DFT results

crystal	space group	functional	energy relative to the composition-weighted average of TiV₃C₂P₂ and TiV₃C₂As₂ in their P3m1 forms [meV/atom]
TiV3C2AsP	Cm	DFT (r2SCAN)	6.905